| crystal | space group | case | functional | remark | result |
|---|---|---|---|---|---|
| Rb2NiBr4Cl2 | I4/mmm | - | CAM-B3LYP | - | calculated max. energy gap near E_F 3.454 eV; calculated energy separation between the highest filled and lowest empty states 3.454 eV |
| CuFeSb | - | thin (100)-oriented layer, about 8 Å thick, with Au for the outermost Cu | DFT (PBEsol) | - | magnetic moment 0.77 Bohr magnetons per atom |
| Y2AgSe | Cmcm | - | r2SCAN meta-GGA | - | lattice constant a 4.025 Å; length of lattice vector b 23.24 Å; unit-cell parameter c 4.192 Å; crystallographic density D_x 6.178 g cm⁻³; average nearest-neighbor distance 2.872 Å; minimum distance between any two atoms 2.871 Å |
| FeF2 | - | (001) film, about 10 Å thick, with Cl for the outermost F | r2SCAN meta-GGA | doubtful: the result may owe much to the strain of another method's geometry | ionization energy 5.74 eV |
| TaW3N4 | C2 | - | r2SCAN+SOC | - | cell volume per atom 10.3 Å3/atom |
| Mn2Ni4Zn3(001) surface | C2/m | 14.7 Å film | AM05 | - | N(E) within ~0.2 eV of E_F 0.612 states/eV per atom; spin polarization around the Fermi energy -8.56 %; maximum atom-resolved spin moment 3.005 μB |
| HfCoNiIn(110) surface | F-43m | 4.4 Å film | DFT (PBEsol) | - | calculated bandgap energy 0.00 eV |
| Al2SiSe | I-42d | - | BLYP | doubtful: it includes the strain energy of another functional's geometry | formation energy -0.52 eV per atom |
| LiLuTe2(11-20) surface | P-3m1 | 8.4 Å film | DFT-LDA | - | calculated direct gap E_g,dir 1.645 eV |
| GaB2P3(100) surface | Imm2 | 8.4 Å film | r2SCAN+SOC | - | ionization energy 5.66 eV |
| CdHgSSe | Pmn21 | (100) surface, 6.3 Å film | DFT (PBEsol) | - | E_vac − E_CBM 4.31 eV |
| Ag3SeF2 | Immm | - | SevenNet-0 (machine-learned potential) | doubtful: it relaxed to a cell whose proportions differ from the given one's by over 8% | bulk modulus B 51 GPa |
| MgZnCdHgTe4 | I-4 | - | HSE06 hybrid DFT | - | hole effective mass m_h* harmonically averaged over directions 0.239 m_e; MgCd2HgTe4–MgZn2HgTe4 mixing energy (I-4 endmembers as reference) 1.550 meV atom⁻¹ |
| Y4Al3Zn3 | Amm2 | - | PET-MAD-S 1.6 (machine-learned potential) | - | formation energy -0.48 eV per atom |
| Ga2Al2AsSb3(010) surface | Cm | 6.4 Å film | HSE06 hybrid DFT | - | E_vac − E_CBM 4.64 eV |
| Ti10Ga6C | P-31m | Ge dopant on a Ga site (GeGa), 1 in 18 | HSE06 hybrid DFT | - | substitution energy E_sub -0.82 eV |
| NbMo6(10-10) surface | R-3 | 3.4 Å film | r2SCAN meta-GGA | - | surface energy 3.12 J/m2 |
| SrZrCu10 | Pmmm | Zn dopant on a Cu site (ZnCu) (site 2 of 5), 1 in 20 | HSE06 hybrid DFT | - | N(E) within ~0.4 eV of E_F 0.406 states/eV per atom |
| Ir7Pt | Fm-3m | neutral missing Ir atom (VIr) (next to 10 Ir and 2 Pt), 32-atom cell | r2SCAN meta-GGA | - | N(E) within ~0.4 eV of E_F 1.025 states/eV per atom |
| Ca2AgCu2(010) surface | C2/c | 11.1 Å film | HSE06 hybrid DFT | - | N(E) within ~0.2 eV of E_F 0.430 states/eV per atom |
| Mg2Sc6N | Fm-3m | (111) surface, 5.2 Å film | r2SCAN meta-GGA | - | surface energy 1.29 J/m2 |
| Sc2FePt | - | thin (110)-oriented layer, about 11 Å thick, with Co for the outermost Fe | HSE06 hybrid DFT | - | calculated bandgap energy 0.00 eV |
| RbTlAu2I4 | I222 | (001) surface, 4.3 Å film | DFT (PBEsol) | - | surface energy 0.09 J/m2 |
| Sr4MgZn3 | Pmm2 | Y dopant on a Sr site (YSr) (next to 2 Mg and 5 Zn), 1 in 16 | WC | doubtful: it includes the strain energy of another functional's geometry | substitution energy E_sub 0.03 eV |